{"formula": "BaSrBiAt(11-20) surface", "sg": "R3m", "case": "10.0 Å thick film", "xc": "rMS-RPBEl", "remark": "doubtful: it includes the strain energy of another functional's geometry", "surface energy [J/m²]": 0.39}
{"formula": "ordered K0.5Li0.5CuCl2(001) surface", "sg": "I222", "case": "16.0 Å thick film", "xc": "hybrid DFT (HSE06)", "surface energy [J/m²]": 0.07}
{"formula": "TiMoSn(110) surface", "sg": "I4/mmm", "case": "4.4 Å thick film", "xc": "DFT (PBEsol)", "surface energy [J/m²]": 1.72}
{"formula": "Nb11Mo(010) surface", "sg": "Cmmm", "case": "20.8 Å thick film", "xc": "r2SCAN+D3(BJ)-ATM", "surface energy [J/m²]": 2.52}